Simulation summary

t-phase HfO2 (space group P42/nmc) with 12.5 cation% Te, fully relaxed Hf28Te4O64 supercell, one special quasi-random structure by DFT-PBEsol (remark: the same calculation in r2SCAN+rVV10 missed its lab check; the tetragonal cell is distorted, and is tetragonal only on average) => mean static k value at fixed strain 46.9, lowest principal low-frequency permittivity at constant strain, electronic plus ionic 23.3, intermediate principal low-frequency dielectric constant at constant strain, ionic plus electronic 37.8, largest eigenvalue of the static dielectric tensor at fixed strain 79.7
wurtzite GaN with Zn on 12.5% of the cation sites and Zr on 12.5% of the cation sites, stress-free, one quasi-random Ga36Zn6Zr6N48 cell by DFT-HSE06 (remark: this method missed its lab check) => calculated bandgap (counting any defect levels) 2.60 eV
methylated amorphous SiO2 (a model of SiOCH), with 2.8 Si-CH3 and 1.4 OH per nm², carrying the product of O-H* + RuCpEt(CO)2 → O-RuEt(CO)2* + CpH, H2 adsorbed, 1.45 nm² supercell by optB88-vdW//r2SCAN+rVV10 (remark: not checked against measurements; one patch of a glass that a learned potential made; the adsorbed molecule has a nearly broken bond; the slab may have a lower form) => molecular adsorption energy, E(surface + molecule) − E(surface) − E(molecule) 0.08 eV
indium gallium oxide (amorphous, 1 In per 1 Ga), Ga atom (neighbours O at 1.87, 1.88 and 1.91 Å; nearest metal Ga at 3.19 Å; 1.82 Å from the defect) with the most spin in its sphere at an O vacancy (charge +1; the missing O was bonded to 3 In and 1 Ga; nearest metals Ga at 1.8 Å, In at 2.3 Å, In at 2.6 Å, In at 2.7 Å and Ga at 3.6 Å) by DFT-r2SCAN (remark: a learned potential made the glass; this form is never the stable one in HSE06) => Ns↑ − Ns↓ in the atom's PAW sphere 0.121 electrons, spin-up minus spin-down p occupancy of the atom's PAW sphere 0.098 electrons, d-orbital spin population in the atom's PAW sphere 0.007 electrons
RuAl in Pm-3m, Li on Al's site by optB86b-vdW on r2SCAN geometries (remark: not checked against measurements) => dissolution energy of Li with elemental bulk Li and Al as reference states 2.45 eV
gaseous AlH2(NMe2), name: (dimethylamido)dihydridoaluminium by B2GP-PLYP-D3(BJ)//ωB97X-D3(BJ) => first vertical ionization energy 8.54 eV
the gas-phase reaction BeBr2 → BeBr + Br by ωB97M(2)//PBE0-D3(BJ) (remark: not checked against measurements) => bond dissociation energy at 298 K (as an enthalpy) 463.0 kJ mol⁻¹
an interstitial O2 molecule in amorphous In-Ga-Zn oxide (In:Ga:Zn = 4:1:1), at a site beside a void where it rests at charge 0 as a triplet O2 molecule, with O bonded to no metal, and O bonded to In at 2.48 Å, Fermi level at the conduction band minimum, against O2 gas by DFT-HSE06 (remark: a learned potential made the glass; not checked against measurements, and a related check on crystals missed; without dispersion; one site in one model) => charged-state formation energy (q = 0) 1.56 eV
pristine m-HfO2(001), ordered monolayer of the carboxylic acid C9H18O2 (R-COOH → RCOO* + H*, R = octyl, H* on a surface anion) by r2SCAN+rVV10 on rev-vdW-DF2 geometries (remark: not checked against measurements; a small difference, which magnifies errors; at one density or more, includes a rearrangement of the surface) => differential reaction energy per molecule from 2.53 to 3.79 molecules/nm² (negative = favorable) -2.7 eV
(110) surface of CuI, reaction Cu(NMe2)* → Cu vacancy + Cu(NMe2)(g) at a top Cu atom (originally bonded to 3 I), 1.52 nm² surface cell by rev-vdW-DF2//r2SCAN+rVV10 (remark: not checked against measurements; includes a rearrangement of the surface; the vacancy's form may be peculiar to r2SCAN+rVV10) => energy to desorb the etch product 3.53 eV
single O atom inserted into amorphous TiSi, average over simulation cells by DFT-r2SCAN (remark: not checked against measurements; a site's energy may be too low, if the glass itself settled; a most stable site has a host atom moved to another place, and a lower one may have been missed; a learned potential made the glass) => zero-point correction to the solution energy at the most stable site (from triplet O2 gas) 0.03 eV, zero-point correction to the activation energy of diffusion -0.02 eV
indium- and yttrium-codoped wurtzite AlN, with 16.7% and 16.7% of cation sites occupied, respectively, fully relaxed Al32In8Y8N48 supercell, one special quasi-random structure by DFT (LDA) (remark: the same calculation in r2SCAN+rVV10 missed its lab check) => electronic dielectric constant in the basal plane 5.49, electronic contribution-only relative permittivity ε∞,33, 3 ∥ c 5.66
cyclo[CCCH2CH2CCCH2CH]* → cyclo[CCCH2CHCCCHCH2]* + H* on Ir(211) by harmonic transition-state theory on rev-vdW-DF2 (remark: this method missed its lab check on barriers) => 200 °C forward rate constant, log10(k/s⁻¹) 6.1, 300 °C forward rate constant, log10(k/s⁻¹) 7.3, 400 °C forward rate constant, log10(k/s⁻¹) 8.1, base-10 logarithm of the per-site reverse rate constant in s⁻¹ at 300 °C and unit coverages 4.2
wurtzite GaN with Lu on 50% of the cation sites, stress-free, one quasi-random Ga24Lu24N48 cell by DFT-HSE06 (remark: this method missed its lab check) => calculated bandgap (counting any defect levels) 3.11 eV
2L SnS2 with antiparallel AbC-AcB stacking order, site order bottom to top, uppercase = anion, E_ext = D/ε0 along +z (up), fixed ions, ΔV = V_vac(top) − V_vac(bottom), bare E_ext drop excluded by r2SCAN+rVV10 (remark: not checked against measurements) => ΔV at D/ε0 = 2 V/nm 1910.3 mV
WSi2 in I4/mmm, Pt migration by the vacancy mechanism, on Si's site, paired with a vacancy of Si by DFT-r2SCAN (remark: this method missed its lab check; may not be converged with the cell's size) => activation energy of diffusion at a fixed vacancy concentration 0.75 eV
4H-silicon carbide, B_Si–Va_C pair, at the h site of C and the k site of Si, spin moment 1 μB in charge state 0 and 0 μB in charge state -1 by DFT-r2SCAN (remark: such energies were too low in their lab check) => E_abs for electron photoemission to the conduction band from q = -1 (vertical) 0.80 eV, photon energy of vertical emission on hole capture at charge -1, if radiative 1.81 eV
the reaction Mo(NH3)* → Mo* + NH3* on Mo/N-terminated β-Mo2N(001) by harmonic transition-state theory on rev-vdW-DF2 (remark: this method missed its lab check on barriers; the program warned about an electronic state) => base-10 logarithm of the per-site reverse rate constant in s⁻¹ at 300 °C and unit coverages 7.4
SiCl(CH3)2 adsorbed on Cu(111) by RPBE//rev-vdW-DF2 (remark: the same calculation in rev-vdW-DF2 missed its lab check) => formation energy with CH4(g), SiH4(g), HCl(g) and H2(g) as reference species 0.18 eV
SiH2(NMe2)2 adsorbed on TiN(111), with a full layer of NH in the places of the next N, coverage 1.08 per nm², intact by rev-vdW-DF2 (remark: not checked against measurements; an idealized termination) => adsorption energy E_ads (negative = exothermic) -0.47 eV
layered hexagonal phase of AlN containing magnesium at 8.33% and titanium at 8.33% of the cation sites, constrained to stay flat, epitaxially strained to the (0001) plane of the wurtzite phase at -3% biaxial strain, single Al40Mg4Ti4N48 SQS by DFT-r2SCAN (remark: not checked against measurements) => unit-cell edge length a 3.056 Å, lattice parameter c 4.618 Å
normal As-As bond close to the interface between Al2O3 and the As-terminated In0.5Ga0.5As(001) surface, interface 1 (Al2O3 on the upper As-terminated In0.5Ga0.5As(001) face), 1.2 Å into the In0.5Ga0.5As by HISS (remark: one site in one model; shallow levels aren't counted) => equilibrium trap charge state with the Fermi level at Ev of In0.5Ga0.5As 1 e, charge state with the lowest formation energy for EF at the CBM of In0.5Ga0.5As 0.00 e
the aqueous oxidation of the Si-Ge bond of Si(OSiH3)2(GeH3)-GeH3 (a cluster model of SiGe under its native oxide) by H2O2, 3 further explicit waters, etchant at 1 mol/L, multistep oxidation by LC-ωPBE-D3(BJ)/SMD//B3LYP-D4 (remark: this method missed its lab check) => complexation free energy at 25 °C (reactant complex minus separated reactants) 32.6 kJ mol⁻¹, ΔG(INT) vs. separated reactants (adduct, 25 °C) 74.1 kJ mol⁻¹, Gibbs energy of the second transition state relative to the separated reactants (Ge-O forms, Si-Ge breaks, O-O breaks and 2 H transfers, 25 °C) 119.6 kJ/mol, relative free energy of the product complex (PC) at 25 °C, with the sum of the isolated reactants set to zero -441.3 kJ mol⁻¹
Pt(cod) adsorbed on Pt(111), cod: 1,5-cyclooctadiene by rev-vdW-DF2 => Bader charge on the adsorbate (net) 0.50 e, change in work function due to adsorption of one adsorbate per 1.29 nm² -1.50 eV, highest harmonic wavenumber of the adsorbate 3034 cm⁻¹
hydroxylated anatase TiO2(001) (4.7 terminal OH nm⁻²) after exchange of 3.1 OH nm⁻² for Cl, 1.28 nm² surface cell by HSE06//r2SCAN+rVV10 => ΔE_vac vs. the unmodified surface (referenced to the potential deep in the slab) 0.65 eV
gas-phase dissociative ionization e⁻ + SnH3Et → SnH3⁺ + C2H5 + 2 e⁻ by PBE0-D3(BJ)//ωB97X-D3(BJ) (remark: not checked against measurements) => 0 K thermochemical limit for the reaction 10.26 eV
gaseous SH by ωB97M-V//PBE0-D3(BJ) => ground-state spin multiplicity, M = 2S + 1 2
rock-salt tantalum monocarbide in Fm-3m, point defect Ti_Ta by RPBE (remark: not checked against measurements) => isotropic elastic dipole (positive for lattice expansion) -3.4 eV
amorphous Si3N4 film surface with NH2 and NH site densities of 4.3 and 4.3 nm⁻², respectively, reaction N-H* + SiHCl3 → N-SiHCl2* + HCl, 1.16 nm² supercell by ωB97M-V//r2SCAN+rVV10 (remark: r2SCAN+rVV10 missed its lab check on barriers; its edge-sharing tetrahedra may be unusually reactive; one patch of a glass that a learned potential made; the slab has a lower form) => ΔE‡ relative to the separated reactants -0.33 eV
[Mg(NH3)(H2O)5]²⁺ complex in water, octahedral structure, 2S + 1 = 1 by ωB97M-V/SMD//B3LYP-D4 with no outer waters => Mg–NH3 Wiberg bond index 0.12, Wiberg bond order between Mg and coordinated water 0.09
YAG (yttrium aluminum garnet) in Ia-3d, point defect B_Y by r2SCAN with HSE06 band edges + a polaron self-interaction correction (remark: the host's gap may be too narrow) => ε(+1/0) − Ev 1.63 eV, donor ionization energy (+1/0) 4.62 eV
non-crystalline In–Ga–Zn oxide with [In]:[Ga]:[Zn] = 2:1:3, In atom (neighbours O at 2.09, 2.13, 2.20, 2.23, 2.25 and 2.38 Å; nearest metal Zn at 2.89 Å; 3.42 Å from the defect) at an O vacancy (charge +1; the missing O was bonded to 2 In and 2 Zn; nearest metals Zn at 2.0 Å, In at 2.1 Å, In at 2.4 Å, Zn at 2.8 Å and In at 3.4 Å) by LAK on r2SCAN geometries (remark: a learned potential made the glass; it may ionize in a larger cell; this form is never the stable one in HSE06) => Ns↑ − Ns↓ in the atom's PAW sphere 0.003 electrons, spin-up minus spin-down p occupancy of the atom's PAW sphere 0.000 electrons, d-orbital spin population in the atom's PAW sphere 0.000 electrons